DFT results

## α-cristobalite SiO2(101) with 4.9 single silanols per nm², Zr atom (in a molecule with no bond to the surface; bonded to 4 N) of intact adsorbed Zr(NMe2)4, coverage 0.61 per nm²
HSE06 ΔSCF on r2SCAN+rVV10 geometries results
remark: its lab check passed, but had no case like this; its calibration, in a metal, may not carry over; at best metastable, as a reacted form is lower; less sure for a transition metal in a compound
Zr 3d5/2 BE (vs. E_vac of the adsorbate-free surface, one-point calibration to experiment): 186.04 eV

## bare (111)-oriented aluminum surface, Zr atom (bonded to 3 N and 5 C, and to Al of the surface) of intact adsorbed ZrCp(NMe2)3, coverage 0.91 per nm²
RPBE ΔSCF on r2SCAN+rVV10 geometries results
remark: its lab check passed, but had no case like this; partly dissociated, with a bond stretched by over 18%; its calibration, in a metal, may not carry over; less sure for a transition metal in a compound
BE(Zr 3d5/2) relative to the Fermi edge with single-line experimental calibration: 180.59 eV

## clean m-ZrO2(-111), surface Zr atom (bonded to 6 O, and to Cl of the adsorbate; 1.3 Å below the adsorbate-free surface's top heavy atom; one of 2 alike) beside intact adsorbed MoOCl4, coverage 0.75 per nm²
HSE06 ΔSCF on r2SCAN+rVV10 geometries results
remark: its lab check passed, but had no case like this; partly dissociated, with a bond stretched by over 18%; its calibration, in a metal, may not carry over; less sure for a transition metal in a compound
Zr 3d5/2 BE (vs. E_vac of the adsorbate-free surface, one-point calibration to experiment): 186.79 eV

## clean (100) surface of TiN, Zr atom (in C6H18N3Zr; bonded to 3 N, and to N of the surface) of the adsorbed product of the step Zr(NMe2)4 → Zr(NMe2)3* + NMe2*, coverage 0.86 per nm²
RPBE ΔSCF on r2SCAN+rVV10 geometries results
remark: its lab check passed, but had no case like this; the program warned about the relaxation's electronic state; its calibration, in a metal, may not carry over; the product may have lower forms; less sure for a transition metal in a compound
BE(Zr 3d5/2) relative to the Fermi edge with single-line experimental calibration: 179.95 eV